Computed values

With HSE, we obtain for Sr3CaS3O in P4/mmm, tetragonal a volume of 24 Å3/atom.

With GGA-PBEsol, we obtain for Ca2RhLiN in P4/mmm (on the lattice of Ca2RhAgN) a density of states within about 0.2 eV of the Fermi energy of 0.509 states/eV per atom, an orientationally averaged unscreened plasma frequency of 4.128 eV, a free-carrier plasma energy in the ab plane of 2.678 eV, a c-axis unscreened plasma energy of 6.064 eV, a directionally averaged resistivity–mean free path product of 14.59 10⁻¹⁶ Ω m² and a product of resistivity and electron mean free path in the ab plane of 31.32 10⁻¹⁶ Ω m².

With vdW-DF3-opt2, we obtain for KNbO2 in R3m, rhombohedral a hole conductivity effective mass (directional harmonic mean) of 0.564 m_e.

Calculations on ordered InGa0.5Al0.5Sb0.5As2.5 in Cm, monoclinic with SevenNet-0 (machine-learned potential) yield a volume of 28 Å3/atom.

Calculations on ordered W1.5Mo1.5Al in Pmm2, orthorhombic with MACE-MPA-0 (machine-learned potential) yield a bulk modulus B_0 of 287 GPa.

With r²SCAN, we obtain for ordered Hg0.2Zn0.8Te in R3m, rhombohedral (+3% [1-100] uniaxial strain) a theoretical minimum direct band gap of 0.756 eV.

Calculations on V2SiSb3 in P-4m2, tetragonal with GGA-PBEsol (remark: without LO-TO splitting) yield a highest optical phonon frequency at Γ of 347 cm^-1.

With HSE12s, we obtain for Mn2AlGe in I4mm, tetragonal a theoretical E_g of 0.0 eV.

Calculations on Ta2Ni3Rh in R-3m, rhombohedral with LDA yield an E_f of -0.3 eV per atom.

Calculations on TiAuIn2 in P4/mmm, tetragonal (-2.4% [001] uniaxial strain) with PET-OMat-S (machine-learned potential) (remark: without LO-TO splitting) yield a highest optical phonon frequency at Γ of 216 cm^-1.

With r²SCAN, we obtain for PtAuZn in I4mm, tetragonal a theoretical E_g of 0.0 eV.

Calculations on WRh in Pmma, orthorhombic (+2.4% isotropic strain within the (010) plane) with GGA-PBEsol yield a volume of 15 Å3/atom.

With MACE-MPA-0 (machine-learned potential), we obtain for BeCdSn2Sb2As2 in Fmm2 an E_f of -0.1 eV per atom.

Calculations on In2Al5As4P3 in R3m, rhombohedral with r²SCAN yield a volume of 23 Å3/atom.

Calculations on Y3PdZn3Si2 in P-62m with GGA-PBEsol yield an intrinsic resistivity at 300 K of 51 μΩ·cm.

Calculations on RbCsMgBrCl3 in I4mm with r²SCAN yield a CBM effective mass of 0.40 m_e.

Calculations on BaAgAsSe3 in P21/m, monoclinic (cell parameters taken from BaAgSbSe3) with HSE yield a theoretical minimum direct band gap of 0.281 eV.

Calculations on In2SeBr4 in I4/mmm, tetragonal with GGA-PBEsol yield a lowest zone-centre optic mode frequency (negative when imaginary) of 24.68 cm^-1.

Calculations on 1T-PtSe2 in P-3m1, trigonal with rev-vdW-DF2 yield a density of states within about 0.4 eV of the Fermi energy of 0.233 states/eV per atom.

Calculations on PdAu2Zn2 in R-3m, rhombohedral (P = 3 GPa) with HSE yield a lowest zone-centre optic mode frequency (negative when imaginary) of 99.01 cm^-1.

Calculations on SrLiSi in P63/mmc, hexagonal with r²SCAN-L yield a volume of 25 Å3/atom.

Calculations on Ti6PdPt in Pm-3, cubic with r²SCAN yield a density of states within about 0.4 eV of the Fermi energy of 1.203 states/eV per atom, a frequency of the highest optical mode at Γ in the computed cell of 298.7 cm^-1 and an energy of mixing ΔE_mix (reference states: Ti3Pt and Ti3Pd, both in space group Pm-3n) of 1.881 meV atom⁻¹.

Calculations on FeIr2Rh in I-4m2, tetragonal with r²SCAN yield a lattice constant a of 3.801 Å, a cell length c of 7.566 Å, a density of 16.50 g/cm^3, a mean nearest-neighbour distance of 2.681 Å, a minimum distance from Rh to its nearest neighbors of 2.681 Å and a maximum first-shell Rh–neighbour separation r_max of 2.688 Å.

With GGA-PBEsol, we obtain for Sr4OSe3 in R-3m, rhombohedral a lowest zone-centre optic mode frequency (negative when imaginary) of 57.41 cm^-1, a mean long-wavelength refractive index of 2.300 and a birefringence (n_e − n_o) of -0.001.